Computed values

## amorphous In-Ga-Zn oxide (In:Ga:Zn = 3:1:1), In atom (bonded to 5 O; 3.00 Å from the defect) at interstitial H (charge -1; as H on metal; nearest metals In at 1.8 Å, In at 2.3 Å, In at 2.7 Å, In at 3.0 Å and Ga at 3.2 Å)
HSE06 on r²SCAN geometries results
remark: such values missed their lab check, which had only other elements; a learned potential made the glass; usually not the lowest form at this charge
quadrupole coupling C_Q of ¹¹⁵In: 114 MHz

## amorphous ternary oxide containing indium and zinc in a mole ratio of 1 to 5, In atom (bonded to 5 O; to 6 O without the defect; 2.58 Å from the defect) at an O vacancy (charge 0; the missing O was bonded to 1 In and 3 Zn; nearest metals Zn at 1.6 Å, Zn at 2.1 Å, Zn at 2.3 Å, In at 2.6 Å and Zn at 3.3 Å)
r2SCAN results
remark: such values missed their lab check, which had only other elements; a learned potential made the glass
quadrupole coupling C_Q of ¹¹⁵In: 252 MHz
field-gradient asymmetry η: 0.50

## InGaZnO4 (amorphous, quench rate = 3 K/ps), In atom (with a share of the trapped electrons; neighbours O at 2.19, 2.19, 2.37 and 2.38 Å; nearest metal Ga at 2.64 Å; 4.89 Å from the defect) at an O vacancy holding one H (charge -1; as H on metal; the missing O was bonded to 1 In, 1 Ga and 1 Zn; nearest metals Zn at 1.7 Å, In at 2.0 Å, Ga at 2.6 Å, Ga at 3.4 Å and Ga at 3.6 Å)
LAK on r²SCAN geometries results
remark: such values missed their lab check, which had only other elements; a learned potential made the glass; metals trap two of the electrons, and in HSE06 such forms are almost never as stable as charge +1; the sign means little, as η is near 1
quadrupole coupling C_Q of ¹¹⁵In: -422 MHz
field-gradient asymmetry η: 0.94

## amorphous In-Ga-Zn-O (In:Ga:Zn = 10:1:1), In atom (bonded to 6 O at 2.07 to 2.39 Å), defect-free, quenched sample 7
LAK on r²SCAN geometries results
remark: such values missed their lab check, which had only other elements; a learned potential made the glass
quadrupole coupling C_Q of ¹¹⁵In: 257 MHz

## amorphous ternary oxide containing indium and gallium in a mole ratio of 1 to 1, In atom (bonded to 6 O; 3.99 Å from the defect) at an O vacancy (charge +2; the missing O was bonded to 3 In and 1 Ga; nearest metals In at 2.1 Å, Ga at 2.2 Å, In at 2.3 Å, In at 2.6 Å and Ga at 3.4 Å)
r2SCAN results
remark: such values missed their lab check, which had only other elements; a learned potential made the glass
quadrupole coupling C_Q of ¹¹⁵In: 283 MHz
field-gradient asymmetry η: 0.81

## amorphous In-Ga-Zn-O (In:Ga:Zn = 5:1:3), In atom (bonded to 5 O; 3.67 Å from the defect) at an O vacancy (charge +2; the missing O was bonded to 2 In and 1 Ga; nearest metals In at 1.4 Å, In at 2.5 Å, Zn at 2.9 Å, Ga at 3.0 Å and Zn at 3.3 Å)
r2SCAN results
remark: such values missed their lab check, which had only other elements; a learned potential made the glass; includes a lasting rearrangement of the glass
quadrupole coupling C_Q of ¹¹⁵In: 246 MHz
field-gradient asymmetry η: 0.40

## amorphous ternary oxide containing indium and zinc in a mole ratio of 1 to 2, In atom (bonded to 5 O; 2.93 Å from the defect) at interstitial H (charge +1; as a hydroxyl; nearest metals Zn at 2.4 Å, Zn at 2.5 Å, Zn at 2.5 Å, In at 2.6 Å and Zn at 2.6 Å)
LAK on r²SCAN geometries results
remark: such values missed their lab check, which had only other elements; a learned potential made the glass
quadrupole coupling C_Q of ¹¹⁵In: 241 MHz

## amorphous In2O3, In atom (bonded to 5 O at 2.04 to 2.22 Å), defect-free, quenched sample 7
LAK on r²SCAN geometries results
remark: such values missed their lab check, which had only other elements; a learned potential made the glass
quadrupole coupling C_Q of ¹¹⁵In: -166 MHz

## amorphous ternary oxide containing indium and gallium in a mole ratio of 2 to 1, In atom (bonded to 5 O; 3.86 Å from the defect) at an O vacancy (charge 0; the missing O was bonded to 2 In and 1 Ga; nearest metals In at 1.9 Å, In at 2.1 Å, Ga at 2.2 Å, In at 3.6 Å and In at 3.6 Å)
r2SCAN results
remark: such values missed their lab check, which had only other elements; a learned potential made the glass; it may ionize in a larger cell
quadrupole coupling C_Q of ¹¹⁵In: -181 MHz
field-gradient asymmetry η: 0.68

## amorphous ternary oxide containing indium and zinc in a mole ratio of 2 to 1, In atom (bonded to 6 O; 3.37 Å from the defect) at an O vacancy (charge +2; the missing O was bonded to 3 In; nearest metals In at 2.0 Å, In at 2.0 Å, In at 2.2 Å, In at 3.4 Å and In at 3.4 Å)
LAK on r²SCAN geometries results
remark: such values missed their lab check, which had only other elements; a learned potential made the glass
quadrupole coupling C_Q of ¹¹⁵In: 243 MHz

## amorphous In-Ga-Zn-O (In:Ga:Zn = 4:1:1), In atom (bonded to 6 O; 3.90 Å from the defect) at an O vacancy (charge 0; the missing O was bonded to 2 In and 1 Ga; nearest metals In at 1.3 Å, In at 1.9 Å, Ga at 2.6 Å, Zn at 3.1 Å and In at 3.9 Å)
LAK on r²SCAN geometries results
remark: such values missed their lab check, which had only other elements; a learned potential made the glass
quadrupole coupling C_Q of ¹¹⁵In: 198 MHz

## amorphous ternary oxide containing indium and zinc in a mole ratio of 1 to 3, In atom (bonded to 5 O at 2.09 to 2.31 Å), defect-free, quenched sample 6
r²SCAN with semicore states results
remark: such values missed their lab check, which had only other elements; a learned potential made the glass
quadrupole coupling C_Q of ¹¹⁵In: -194 MHz

## amorphous In-Ga-Zn-O (In:Ga:Zn = 2:3:1), In atom (bonded to 5 O; 3.21 Å from the defect) at interstitial H (charge -1; as a hydroxyl; nearest metals Ga at 2.3 Å, Ga at 2.3 Å, Ga at 2.7 Å, In at 2.8 Å and In at 2.9 Å)
LAK on r²SCAN geometries results
remark: such values missed their lab check, which had only other elements; a learned potential made the glass; metals trap two of the electrons, and in HSE06 such forms are almost never as stable as charge +1
quadrupole coupling C_Q of ¹¹⁵In: 246 MHz

## amorphous ternary oxide containing indium and gallium in a mole ratio of 1 to 2, In atom (bonded to 5 O; 1.99 Å from the defect) at an O vacancy (charge +2; the missing O was bonded to 2 In and 2 Ga; nearest metals In at 2.0 Å, Ga at 2.3 Å, Ga at 2.4 Å, In at 2.5 Å and In at 3.5 Å)
r2SCAN results
remark: such values missed their lab check, which had only other elements; a learned potential made the glass; the sign means little, as η is near 1
quadrupole coupling C_Q of ¹¹⁵In: 233 MHz
field-gradient asymmetry η: 0.99

## amorphous In-Ga-Zn-O (In:Ga:Zn = 3:2:1), In atom (bonded to 6 O at 2.12 to 2.22 Å), defect-free, quenched sample 6
r²SCAN with semicore states results
remark: such values missed their lab check, which had only other elements; a learned potential made the glass
quadrupole coupling C_Q of ¹¹⁵In: -98 MHz

## amorphous ternary oxide containing indium and zinc in a mole ratio of 1 to 1, In atom (bonded to 6 O; 3.58 Å from the defect) at an O vacancy holding one H (charge +1; as H on metal; the missing O was bonded to 2 In and 2 Zn; nearest metals Zn at 1.9 Å, In at 2.1 Å, Zn at 2.6 Å, In at 3.0 Å and In at 3.6 Å)
HSE06 on r²SCAN geometries results
remark: such values missed their lab check, which had only other elements; a learned potential made the glass
quadrupole coupling C_Q of ¹¹⁵In: -245 MHz

## amorphous In-Ga-Zn-O (In:Ga:Zn = 2:1:2), In atom (bonded to 5 O; to 6 O without the defect; 2.25 Å from the defect) at an O vacancy holding two H (charge +2; as one H on metal and a hydroxyl; the missing O was bonded to 3 In and 1 Zn; nearest metals Zn at 1.9 Å, In at 2.1 Å, In at 2.2 Å, Ga at 3.7 Å and In at 3.8 Å)
LAK on r²SCAN geometries results
remark: such values missed their lab check, which had only other elements; a learned potential made the glass
quadrupole coupling C_Q of ¹¹⁵In: 191 MHz

## amorphous In-Ga-Zn-O (In:Ga:Zn = 2:1:3), In atom (bonded to 5 O at 2.04 to 2.30 Å), defect-free, quenched sample 7
LAK on r²SCAN geometries results
remark: such values missed their lab check, which had only other elements; a learned potential made the glass
quadrupole coupling C_Q of ¹¹⁵In: 394 MHz

## amorphous ternary oxide containing indium and gallium in a mole ratio of 1 to 5, In atom (bonded to 5 O and 1 H; to 6 O without the defect; 2.07 Å from the defect) at an O vacancy holding one H (charge +1; as H on metal; the missing O was bonded to 1 In and 2 Ga; nearest metals Ga at 1.6 Å, In at 2.3 Å, Ga at 2.7 Å, Ga at 2.9 Å and Ga at 3.2 Å)
HSE06 on r²SCAN geometries results
remark: such values missed their lab check, which had only other elements; a learned potential made the glass; includes a lasting rearrangement of the glass
quadrupole coupling C_Q of ¹¹⁵In: 86 MHz

## amorphous ternary oxide containing indium and zinc in a mole ratio of 5 to 1, In atom (bonded to 6 O at 2.11 to 2.30 Å), defect-free, quenched sample 4
LAK on r²SCAN geometries results
remark: such values missed their lab check, which had only other elements; a learned potential made the glass
quadrupole coupling C_Q of ¹¹⁵In: 203 MHz

## amorphous In-Ga-Zn-O (In:Ga:Zn = 5:1:6), In atom (bonded to 5 O at 2.05 to 2.39 Å), defect-free, quenched sample 6
LAK on r²SCAN geometries results
remark: such values missed their lab check, which had only other elements; a learned potential made the glass
quadrupole coupling C_Q of ¹¹⁵In: -118 MHz

## amorphous In-Ga oxide (In:Ga = 3:1), In atom (bonded to 6 O at 2.10 to 2.27 Å), defect-free, quenched sample 7
LAK on r²SCAN geometries results
remark: such values missed their lab check, which had only other elements; a learned potential made the glass; the sign means little, as η is near 1
quadrupole coupling C_Q of ¹¹⁵In: -166 MHz